First-principles data

Calculations on cubic BN (F-43m) with Be on 1.56% of the B sites (1.3×10²¹ cm⁻³) (periodic array of neutral dopants, at the undoped r2SCAN lattice, no spin-orbit coupling) with TASK on r2SCAN geometries (remark: the same calculation in HSE06 missed its lab check) yield an optical effective mass of the undoped host at the same hole concentration in the rigid-band approximation of 0.672 m_e and an unscreened plasma frequency ħω_p (rigid-band model of the undoped host, same hole density) of 1.65 eV.
With r2SCAN, we obtain for AlP (space group F-43m) doped with Zn to 1.5×10²¹ cm⁻³ (6.25% substitution of Al) (non-SOC calculation, ordered array of neutral impurities, host at its undoped r2SCAN lattice constants) (remark: the same calculation in HSE06 missed its lab check) an optical effective mass of the undoped host at the same hole concentration in the rigid-band approximation of 0.666 m_e and an unscreened plasma frequency ħω_p (rigid-band model of the undoped host, same hole density) of 1.77 eV.